We ran r2SCAN+rVV10 on Ba2InGeTe5 (Cmc21) and found that its barium 5p occupation number per atom is 6.0, its centre of gravity of the occupied Ba 5p states with respect to the Fermi energy is -12.99 eV, its indium 5s occupation number per atom is 1.1, its centre of gravity of the occupied In 5s states with respect to the Fermi energy is -5.88 eV, its indium 5p occupation number per atom is 1.8 and its germanium 4s occupation number per atom is 1.8.
When Pd8SnBi2 (C2/m) is calculated with r2SCAN, the bismuth 6s occupation number per atom is 1.7, the centre of gravity of the occupied Bi 6s states with respect to the Fermi energy is -11.26 eV, the bismuth 6p occupation number per atom is 3.1 and the centre of gravity of the occupied Bi 6p states with respect to the Fermi energy is -3.98 eV.
When Sc2Mn3Ge (Ama2) is calculated with r2SCAN, the scandium 3d occupation number per atom is 1.9, the centre of gravity of the occupied Sc 3d states with respect to the Fermi energy is -1.63 eV, the manganese 3d occupation number per atom is 5.6, the centre of gravity of the occupied Mn 3d states with respect to the Fermi energy is -2.86 eV, the germanium 4s occupation number per atom is 1.5 and the centre of gravity of the occupied Ge 4s states with respect to the Fermi energy is -9.32 eV.
We ran r2SCAN+rVV10 on tetragonal TlPa2S5 (I4/mcm) and found that its sulfur 3p occupation number per atom is 4.3 and its normalized first moment of the occupied S 3p projected density of states about the VBM is -2.85 eV.